DFT results

an isolated pair of neutral Rb and Sn atoms, lowest electronic state found, spin-unrestricted / scalar-relativistic r2SCAN / total spin squared ⟨S²⟩ at an interatomic distance of 1.3 Å: 0.76 / total spin squared ⟨S²⟩ at an interatomic distance of 1.4 Å: 0.76 / total spin squared ⟨S²⟩ at an interatomic distance of 1.5 Å: 0.76 / total spin squared ⟨S²⟩ at an interatomic distance of 1.6 Å: 0.76 / total spin squared ⟨S²⟩ at an interatomic distance of 1.8 Å: 0.76 / total spin squared ⟨S²⟩ at an interatomic distance of 2 Å: 0.76
gas-phase reaction Ru(C2H5)Cp(CO)2 + SiH(NH2)3 → RuH(C2H5)(CO)2 + Si(NH2)3(cyclo[CHCHCHCHCH]), second reactant: a molecular model of a hydride on nitride; surface modeled: silicon nitride / PW6B95-D3(BJ)//ωB97X-D3(BJ) (ωB97X-V for some structures) (remark: not checked against measurements) / ΔH of reaction at 298 K: 168.3 kJ mol⁻¹
wurtzite-type Al0.83Sc0.17N with charge-balanced vacancy concentrations of 4.17% on the cation sublattice and 4.17% on the N sublattice, fully relaxed, single Al38Sc8N46 SQS / r2SCAN+rVV10 / lattice parameter a: 3.202 Å / unit-cell parameter c: 4.951 Å
gas-phase reaction e + SbCl2 → SbCl + Cl⁺ + 2e / PBE0-D3(BJ)//ωB97X-D3(BJ) (remark: not checked against measurements) / reaction threshold energy from thermochemistry at 0 K: 16.22 eV
periclase (MgO), nitrogen substituting for oxygen adjacent to a magnesium vacancy, charge -2, spin 1/2, about C4v symmetry, nucleus: O with 5 Mg at 1.97 to 2.05 Å, 3.11 Å from the atom with the most spin, mean of 4 alike / HSE06 / ¹⁷O A-tensor eigenvalue of smallest magnitude: -1.62 MHz / intermediate-magnitude principal value of the ¹⁷O hyperfine tensor: -1.62 MHz / ¹⁷O HFC principal value Aii (greatest in magnitude): -7.86 MHz / core-polarization contribution to the ¹⁷O isotropic hyperfine coupling constant: 1.49 MHz
electron-impact dissociative attachment of MgF2 gas forming MgF and F⁻ / r2SCAN-D4//ωB97X-D3(BJ) (remark: not checked against measurements) / reaction threshold energy from thermochemistry at 0 K: 2.57 eV
amorphous InGaZnO4 with a low mass density of 4.75 g cm⁻³, O atom (neighbours Ga at 1.85 Å (which has 3 O), Ga at 1.88 Å (4 O), In at 2.27 Å (5 O); 2.92 Å from the defect) at an O vacancy (charge +1; the missing O was bonded to 2 Ga and 1 Zn; nearest metals Ga at 1.7 Å, Ga at 1.9 Å, Zn at 2.3 Å, Ga at 3.6 Å and In at 3.8 Å) / LAK on r2SCAN geometries (remark: not checked against measurements; a learned potential made the glass; this form is never the stable one in HSE06) / isotropic hyperfine interaction constant of the ¹⁷O nucleus: -48.0 MHz / ¹⁷O hyperfine tensor eigenvalue closest to zero: -37.7 MHz / intermediate-magnitude principal value of the ¹⁷O hyperfine tensor: -38.0 MHz / principal ¹⁷O HFCC (largest in magnitude): -68.2 MHz
ZnCl2 + SiH2 → Zn(SiH2Cl)Cl (insertion, gas phase) / ωB97X-D3(BJ) / internuclear separation of the reacting Zn–Cl bond in the first reactant: 2.08 Å / Mayer bond order in reactant 1 of the Zn–Cl bond involved in the reaction: 1.10 / Hirshfeld atomic charge on zinc in reactant 1: 0.56 e
β-Ga2O3 (C2/m) with In on 4.17% of the Ga sites (1.6×10²¹ cm⁻³), periodic array of neutral dopants, site beside 6 O, at the undoped r2SCAN lattice, site symmetry m, no spin-orbit coupling / TASK on r2SCAN geometries (remark: not checked against measurements) / scattering potential of the dopant for conduction electrons (product of cell volume and r.m.s. matrix element, wave vector change 0.67 Å⁻¹, 1.21 eV from the band edge): 4 eV Å³
gaseous YH(vinyl)2⁺, doublet, rearranged, cation of: hydridodivinylyttrium / ωB97X-D3(BJ) / minimum internuclear distance r_min(Y–H): 1.916 Å
Ir (111) surface, no adsorbates, etch step HBr(g) → Br (on 3 Ir) + H (on 1 Ir) (HBr breaking its H-Br bond), 1.02 nm² supercell / r2SCAN+rVV10 / zero-point contribution to the reaction energy, referenced to the separated reactants and taken to the product: 0.04 eV
(21-30)-plane 180° domain wall of wz-Al0.167Ga0.833N, IDB*-type boundary kinked every 2½ cells, advancing by displacement of its kinks, a single 216-site random arrangement / r2SCAN+rVV10 (remark: not checked against measurements) / DW energy: 388 mJ/m²
indium-doped Ga0.75Sc0.25N, hexagonal BN-like polymorph with planarity enforced, 16.7% cation-site doping, fully relaxed, single Ga28Sc12In8N48 SQS / r²SCAN (remark: not checked against measurements) / energy relative to the wurtzite-type (B4) structure: 253.7 meV per formula unit
Ba-substituted perovskite SrTiO3 (1 Ba on Sr sites per 4 formula units), (111) film clamped to the lattice of SrRuO3, space group Pm, pseudocubic axes a ≤ b ≤ c / PBEsol (remark: not checked against measurements; functionals disagree on how polar it is; for one orientation of the dopants; the cell is polar, so this may be a frozen ferroelectric's response; omits the quantum motion that keeps real SrTiO3 non-polar; includes local shifts around the defects) / ionic polarization P_ion (nominal charges): 15.4 μC cm⁻²
decomposition of adsorbed MoO(NH)(OH)Cl2 to adsorbed MoO(OH)Cl2 and NH over the Mo/N-terminated (001) surface of β-Mo2N / rev-vdW-DF2 (remark: this method missed its lab check; a lower path, on which other bonds change too, may exist; a much lower path may exist) / ETS − EIS, with the adsorbed reactant as initial state: 1.47 eV
Sn(SH)⁻ formation through loss of neutral SH in DEA to gaseous Sn(SH)2 / PBE0-D3(BJ)//ωB97X-D3(BJ) (remark: not checked against measurements) / reaction threshold energy from thermochemistry at 0 K: 1.92 eV
rearranged form of fluorinated β-Ga2O3(010), with terminal F and bridging F, after replacing 1.5 O per nm² by 2 F each, 1.37 nm² supercell / HSE06//r2SCAN+rVV10 / valence band maximum of the slab's upper half relative to vacuum: -10.23 eV / conduction band edge of the slab's upper half on the absolute (vacuum) scale: -5.56 eV
amorphous ternary oxide containing indium and zinc in a mole ratio of 1 to 3, O atom (neighbours Zn at 1.97 Å (which has 4 O), Zn at 1.99 Å (4 O), Zn at 2.00 Å (4 O), Zn at 2.06 Å (4 O); 2.39 Å from the defect) at interstitial H (charge 0; as H on metal; nearest metals Zn at 1.7 Å, Zn at 2.0 Å, Zn at 2.0 Å, Zn at 2.7 Å and Zn at 3.1 Å) / r²SCAN (remark: a learned potential made the glass; the structure isn't a minimum in HSE06; this form is never the stable one in HSE06) / isotropic hyperfine interaction constant of the ¹⁷O nucleus: -39.8 MHz / ¹⁷O hyperfine tensor eigenvalue closest to zero: -25.4 MHz / intermediate-magnitude principal value of the ¹⁷O hyperfine tensor: -25.6 MHz / principal ¹⁷O HFCC (largest in magnitude): -68.4 MHz
Hf5ZnSb3 [P63/mcm, #193], crystal structure from r2SCAN / r²SCAN / (ρ₀λ)_a, constant mean free path: 27.4 ×10⁻¹⁶ Ω m² / product of bulk resistivity and electron mean free path for current along c, with constant mean free path: 24.0 ×10⁻¹⁶ Ω m² / product of bulk resistivity and electron mean free path ρ0λ (constant λ, conductivity averaged over directions): 26.2 ×10⁻¹⁶ Ω m²
interstitial O near the interface of amorphous Al2O3 on amorphous InGa3Zn2O8, 1.6 Å into the amorphous InGa3Zn2O8 from interface 2, bonded to 1 O at charge +2, bonded to 2 Ga + 1 Zn at charge -2 / HISS (remark: one site in one model; includes a wider rearrangement of the stack; the same calculation in HSE06 missed its lab check) / effective U for charge state 0: 0.85 eV / effective U for charge state -1: -1.25 eV
the gas-phase reaction Ti(NMe2)4(OH2) → Ti(NMe2)4 + H2O / r2SCAN-D4//PBE0-D3(BJ) (remark: not checked against measurements; a ligand is only loosely held) / bond dissociation energy at 298 K (as an enthalpy): 23.0 kJ mol⁻¹
SiH3SiH2 adsorbed on Mo(110) precovered with 4.5 N(CH3)2 per nm², 1.12 nm² cell / r2SCAN+rVV10//rev-vdW-DF2 (remark: the same calculation in rev-vdW-DF2 missed its lab check on clean surfaces; the layer rearranges into a higher form than its reference, and a lower one may exist; an adsorbed state may be short-lived) / formation energy (reference species: SiH4(g), H2(g)): -1.54 eV / shift in adsorption energy vs. the clean surface (positive if weaker): 0.93 eV
gas-phase ion-pair formation e⁻ + SnMe2Et → SnMeEt⁺ + CH3⁻ + e⁻ / ωB97M-V//ωB97X-D3(BJ) (remark: not checked against measurements) / reaction threshold energy from thermochemistry at 0 K: 9.12 eV
the asymmetric 22° grain boundary (-1 0 -5)/(1 0 2) in C54 TiSi2, with a the shortest axis and c the longest / PBEsol (remark: not checked against measurements) / γGB: 1.54 J/m2
bare Cu(111), C atom (bonded to 3 H and N; one of 6 alike) of intact adsorbed SiH(NMe2)3, coverage 1.14 per nm² / r2SCAN ΔSCF on r2SCAN+rVV10 geometries (remark: not checked against measurements) / C 1s XPS chemical shift vs. gas-phase SiH[N(CH3)2]3 (C bonded to 3 H and N) after adding the surface's pre-adsorption work function: -0.65 eV / initial-state part of the C 1s shift (relative to C bonded to 3 H and N in gaseous SiH(NMe2)3, after adding the adsorbate-free surface's work function): 1.39 eV / final-state (screening) part of the C 1s shift (relative to C bonded to 3 H and N in gaseous SiH(NMe2)3, after adding the adsorbate-free surface's work function): -2.04 eV
non-crystalline In–Ga–Zn oxide with [In]:[Ga]:[Zn] = 2:2:1, Zn atom (neighbours O at 1.95, 1.98, 2.02 and 2.10 Å; nearest metal Ga at 2.97 Å; 3.84 Å from the defect) at interstitial H (charge +1; as a hydroxyl; nearest metals Ga at 2.4 Å, In at 2.5 Å, Ga at 2.5 Å, Zn at 2.6 Å and Ga at 2.9 Å) / LAK on r2SCAN geometries (remark: such values missed their lab check; a learned potential made the glass) / ⁶⁷Zn NQCC (C_Q): 27.3 MHz / asymmetry parameter of the nuclear quadrupole interaction: 0.69
gas-phase reaction e + CFCl3 → CFCl2 + Cl⁺ + 2e / r2SCAN-D4//ωB97X-D3(BJ) / reaction threshold energy from thermochemistry at 0 K: 16.06 eV
amorphous ternary oxide containing indium and zinc in a mole ratio of 5 to 1, O atom (bonded to 3 In and 1 Zn at 2.00 to 2.29 Å), melt-quench model no. 1, without defects / r2SCAN with semicore states (remark: such values missed their lab check; a learned potential made the glass) / C_Q(¹⁷O): -2.29 MHz
intermediate of the gas-phase ligand exchange Ni(CH2CHCH2)Cp + AlH3 → NiH(CH2CHCH2) + AlH2Cp, singlet, with both the reactant and the product bonds / PW6B95-D3(BJ)//ωB97X-D3(BJ) (remark: not checked against measurements) / H − H(separated reactants) at 298 K: -81.9 kJ mol⁻¹
tetragonal (P42/nmc) ZrO2 with Be on 3.12% of the cation sites and compensating vacancies on 1.56% of the O sites, stress-free, one quasi-random Zr31BeO63 cell / r2SCAN+rVV10 (remark: this method missed its lab check; the cell is held, and may deform if free) / tr(ε^S)/3 (static, relative): 47.5 / lowest eigenvalue of the clamped static dielectric tensor: 19.4 / intermediate principal static dielectric constant at constant strain: 56.6 / highest principal static relative permittivity at constant strain: 66.4
pristine (001) facet of monoclinic-phase WO3, ordered monolayer of the thiol C11H22S (R-SH → RS* + H*, R = undec-10-enyl, H* on a surface anion), 1-molecule cell, 1.84 molecules/nm² / rev-vdW-DF2 (remark: this kind of calculation missed its lab check; protons moved, so the layer isn't quite the equation's product) / ML thickness (top atom of uncoated substrate to top atom of film, leaving out H): 5.5 Å
fluorinated ZnO(10-10) in the wurtzite structure, 11.9×10¹⁴ F/cm², reaction Zn* + F* + Hacac(g) → Zn(acac)* + HF(g) at a top Zn atom (originally bonded to 4 F and 1 O), 1.34 nm² supercell / HSE06-D3(BJ)//r2SCAN+rVV10 (remark: not checked against measurements; the surface is metastable, as it has a lower form) / reaction energy for uptake of the ligand: -0.62 eV